DFT results

formula & system & functional & remark & result \\
\hline
hydroxylated anatase TiO$_{2}$(001) surface (4.7 terminal OH/nm²) & Ti atom (in Br2HOTi; bonded to O and 2 Br, and to 2 O of the surface) of the adsorbed product of the step O-TiBr3* + H2O → O-TiBr2(OH)* + HBr (earlier: TiBr4 binds at O-H and loses Br as HBr), coverage 0.78 per nm² & PBEsol ΔSCF on r2SCAN+rVV10 geometries & its lab check passed, but had no case like this; the real surface's full reconstruction is left out; its calibration, in a metal, may not carry over; the product may have lower forms; less sure for a transition metal in a compound & core-level Ti 2p3/2 binding energy (from the vacuum level of the adsorbate-free surface, calibrated to one measured line) 462.48 eV \\
bare Ti(0001) & surface Ti atom (bonded to H and 9 Ti, and to O of the adsorbate; 0.1 Å above the adsorbate-free surface's top heavy atom; one of 2 alike) beside reacted iPrOH (split into C3H7O (on Ti) and H (on Ti)), coverage 0.84 per nm² & r2SCAN ΔSCF on r2SCAN+rVV10 geometries & its lab check passed, but had no case like this; other products may be lower & core-level Ti 2p3/2 binding energy (from the Fermi level, calibrated to one measured line) 453.91 eV; core-level Ti 2p3/2 binding-energy shift (relative to the substrate's own line) 0.18 eV; initial-state part of the Ti 2p3/2 shift (relative to the substrate's own line) 0.37 eV; final-state (screening) part of the Ti 2p3/2 shift (relative to the substrate's own line) -0.19 eV \\